The (101) surface of YZrSb (I4/mmm) (ending in half a plane of Y over Zr and, on the other side, ending in half a plane of Y over Sb) was studied in r2SCAN+rVV10, where its mean surface energy equals 1.61 J/m² and its mean tensile surface stress averaged over directions equals 1.3 N/m. Within r²SCAN, Ru2CaO6 (10-10) (P-31m) (terminated by 2 O over Ru) is found to have a mean surface energy of 1.30 J/m², a filled surface states above valence top of 0.75 eV and a mean tensile surface stress averaged over directions of -0.2 N/m. 4H-RuBaO3 (10-11) (P6_3/mmc) (terminated by BaO3 over Ba and, on the other side, terminated by Ba over O) was studied in r²SCAN, where its mean surface energy equals 1.20 J/m² and its mean tensile surface stress averaged over directions equals 0.3 N/m. Within r²SCAN, the (001) surface of NbP2 (C2/m) (ending in Nb over P and, on the other side, ending in P over P) is found to have a mean surface energy of 1.73 J/m² and a mean tensile surface stress averaged over directions of 0.9 N/m. Cr2LaSi2C (101) (P4/mmm) (terminated by CrC over Si and, on the other side, terminated by Si over LaCr) was studied in r²SCAN, where its mean surface energy equals 1.54 J/m² and its mean tensile surface stress averaged over directions equals 0.2 N/m. V5MnO12 (110) (C2) (terminated by half a layer of O over VO (out of VO2) and O and, on the other side, terminated by O (out of VO2) over V, half a layer of O and O) was studied in r²SCAN, where its mean surface energy equals 0.48 J/m² and its mean tensile surface stress averaged over directions equals 0.4 N/m. Within r²SCAN, Nb2SrBa3O9 (01-11) (P-3m1) (terminated by BaO over Ba and, on the other side, terminated by Ba over O) is found to have a mean surface energy of 0.84 J/m² and a mean tensile surface stress averaged over directions of 0.2 N/m. Within r²SCAN, the (100) surface of V6MnGa (Pm-3) (ending in V2Ga over V and, on the other side, ending in V over V2Mn) is found to have a mean surface energy of 2.51 J/m² and a mean tensile surface stress averaged over directions of 1.2 N/m. Within r²SCAN, CuNiLaSi2 (001) (P4/nmm) (terminated by Ni over 2 Si and, on the other side, terminated by La over Si) is found to have a mean surface energy of 1.72 J/m² and a mean tensile surface stress averaged over directions of 1.1 N/m. Within r²SCAN, V4CP2 (11-20) (P-62m) (terminated by 2 P over 2 V and, on the other side, terminated by 2 V over 3 P) is found to have a mean surface energy of 2.12 J/m² and a mean tensile surface stress averaged over directions of 2.0 N/m. Within r²SCAN, MoP4 (010) (C2/c) (terminated by 2 P over Mo and, on the other side, terminated by 2 P over 2 P) is found to have a mean surface energy of 1.34 J/m² and a mean tensile surface stress averaged over directions of -0.2 N/m. Within r2SCAN+rVV10, SnAg3Se2S2 (20-1) (C2) (terminated by Ag over S and, on the other side, terminated by S over Ag) is found to have a mean surface energy of 0.47 J/m² and a mean tensile surface stress averaged over directions of -0.1 N/m. The (11-21) surface of CaCdSn (P-62m) (ending in half a plane of CdSn over 2 Sn and, on the other side, ending in half a plane of CdSn over Ca) was studied in r²SCAN, where its mean surface energy equals 0.81 J/m² and its mean tensile surface stress averaged over directions equals 0.8 N/m. Within r²SCAN, Al3NiNb2 (0001) (P6_3/mmc) (terminated by Nb over Ni and, on the other side, terminated by 3 Al over Nb) is found to have a mean surface energy of 2.56 J/m² and a mean tensile surface stress averaged over directions of 2.1 N/m. C15 Ir2Sc (100) (Fd-3m) (terminated by Sc over 2 Ir and, on the other side, terminated by 2 Ir over Sc) was studied in r²SCAN, where its mean surface energy equals 2.32 J/m² and its mean tensile surface stress averaged over directions equals 2.5 N/m. GaPdU (10-10) (P-62m) (terminated by Ga over Pd and, on the other side, terminated by GaPdU over Ga) was studied in r²SCAN, where its mean surface energy equals 1.35 J/m² and its mean tensile surface stress averaged over directions equals 0.7 N/m. Within r²SCAN, InPd2Y2 (110) (P4/mbm) (terminated by Y over 2 In and, on the other side, terminated by Pd over Y2Pd2) is found to have a mean surface energy of 1.31 J/m² and a mean tensile surface stress averaged over directions of 1.1 N/m. Within r²SCAN, RhSr4O6 (10-11) (R-3c) (terminated by O over 2 Sr and, on the other side, terminated by Sr over 2 O) is found to have a mean surface energy of 1.16 J/m² and a mean tensile surface stress averaged over directions of 0.4 N/m. The (010) surface of Bi7Nb3O18 (P1) (ending in O over BiO and, on the other side, ending in O over NbO) was studied in r²SCAN, where its mean surface energy equals 0.63 J/m² and its mean tensile surface stress averaged over directions equals 0.2 N/m. The (0001) surface of TaFeB (P-62m) (ending in Fe3B2 over Ta3B and, on the other side, ending in Ta3B over Fe3B2) was studied in r²SCAN, where its mean surface energy equals 3.63 J/m² and its mean tensile surface stress averaged over directions equals 2.9 N/m.